## K3AlO3 [C2/m], Cd substituting for Al, 1 in 4
r2SCAN+rVV10 results
M_tot per cell: 1 μB
maximum local spin moment: 0.390 μB

## hexagonal Mg4IrPtAl2(11-20) [P-6m2], 10.8-Å-thick slab
HSE06 hybrid DFT results
density of electronic states g(E) within roughly 0.2 eV on either side of the Fermi level: 0.427 states/eV per atom

## orthorhombic CaFe2Al3 [Cmcm]
PBEsol+DMFT results
maximum long-time d-shell magnetic moment in the paramagnetic phase: 1.016 μB
max. instantaneous d moment: 1.934 μB

## RuNi2Cu [P-6m2], (11-20) surface, 5.1 Å film
r2SCAN meta-GGA results
net magnetic moment μ: 0.65 μB per atom